Q³ α-cristobalite SiO2(101) surface (4.9 SiOH nm⁻²), band of the C-H stretch of CH bonded to two C and O (one mode per cell) at the reacting site after the step O-SiMe3* + AlMe2(OiPr) → O-AlMe(OiPr)* + SiMe4 (earlier: SiMe3(NMe2) binds at O-H and loses NMe2 as HNMe2), 1.6 nm² cell by r2SCAN+rVV10 (remark: such values missed their lab check in r2SCAN+rVV10; the product may have lower forms) → ν̃_harm 2944 cm-1, fundamental frequency in the Morse oscillator model 2801 cm-1, vibrational wavenumber in the harmonic approximation with hydrogen exchanged for deuterium 2165 cm-1